## Ba3MgFe2O9 (P-3m1, No. 164)
r2SCAN meta-GGA results
net moment: 0.00 μB per atom

## Rb2TeBr2Cl2I2 (C2/m), -4.5% uniaxial strain along [010]
DFT (PBEsol) results
remark: doubtful
mean electron mass: 0.40 electron masses

## ordered Mg0.4Zn0.6O (Imm2, No. 44), -1.5% equibiaxial strain in (001)
BLYP results
mean electron mass: 0.26 electron masses

## Hf3NbFe4 (P4/mmm, No. 123)
SevenNet-l3i5 (machine-learned potential) results
energy of formation: -0.33 eV per atom

## GeTeF6 (R-3, No. 148)
r2SCAN meta-GGA results
mean electron mass: 0.35 electron masses

## CdCu6In (P-6m2, No. 187)
PET-OMat-S (machine-learned potential) results
remark: without LO-TO splitting
top optical phonon: 210 cm⁻¹

## Ga2Al5As7 (R3m)
DFT (PBEsol) results
hole mass (harmonic mean over directions): 0.198 m_e

## In2AgSb (Amm2, No. 38)
HSE06 hybrid DFT results
remark: doubtful: it includes the strain energy of another functional's geometry
energy of formation: 0.04 eV per atom